Simulation summary

Crystal & System & Method & Remark & Result \\
\hline
O vacancy near the interface of SiO$_{2}$ on the polar faces of 4H-SiC & 0.4 Å into the amorphous SiO2 from interface 2, the C face, (000-1), of 4H-SiC against SiO2, total charge 0, reaction: Si-C + H2O → Si-OH + H-C & HISS & one path at one site in one model; not checked against measurements & E$_{IS}$ − E(site⁰) − E(H$_{2}$O, gas) 1.04 eV; apparent reaction barrier measured from the isolated neutral site and gaseous H$_{2}$O 1.23 eV; E$_{FS}$ − E(site⁰) − E(H$_{2}$O, gas) -1.95 eV \\
O vacancy in the interface region of SiO$_{2}$ on Si(001), model 2 & 5.0 Å into the amorphous SiO2 from interface 1, total charge 0, reaction: Si-Si + H2O → Si-OH + H-Si & RPBE & one path at one site in one model; may include a change elsewhere in the stack; not checked against measurements & E$_{IS}$ − E(site⁰) − E(H$_{2}$O, gas) 0.00 eV; apparent reaction barrier measured from the isolated neutral site and gaseous H$_{2}$O 1.47 eV; E$_{FS}$ − E(site⁰) − E(H$_{2}$O, gas) -1.11 eV \\
a regular Si-O bond near the interface of SiO2 on Si0.75Ge0.25(001) strained to Si & 0.6 Å into the Si0.75Ge0.25 from interface 1, total charge 0, reaction: Si-O + H2O → Si-OH + H-O & RPBE & one path at one site in one model; not checked against measurements & E$_{IS}$ − E(site⁰) − E(H$_{2}$O, gas) 0.71 eV; apparent reaction barrier measured from the isolated neutral site and gaseous H$_{2}$O 2.25 eV \\
regular network Zn-O bond near the interface of a-InGaZn$_{4}$O$_{7}$ with an a-HfO$_{2}$ overlayer & 1.9 Å into the amorphous InGaZn4O7 from interface 2, total charge 0, reaction: Zn-O + H2O → Zn-OH + H-O & r2SCAN meta-GGA & one path at one site in one model; not checked against measurements & E$_{IS}$ − E(site⁰) − E(H$_{2}$O, gas) -0.56 eV; apparent reaction barrier measured from the isolated neutral site and gaseous H$_{2}$O 0.27 eV; E$_{FS}$ − E(site⁰) − E(H$_{2}$O, gas) -0.10 eV \\
missing O atom near the interface of amorphous SiO$_{2}$ with amorphous InGaZnO$_{4}$, atomistic model 2 & 1.8 Å into the amorphous SiO2 from interface 1, total charge 0, reaction: Si-Si + H2O → Si-OH + H-Si & HISS & one path at one site in one model; the bonds that change differ from those named; may include a change elsewhere in the stack; not checked against measurements & E$_{IS}$ − E(site⁰) − E(H$_{2}$O, gas) -0.34 eV; E$_{FS}$ − E(site⁰) − E(H$_{2}$O, gas) -2.90 eV \\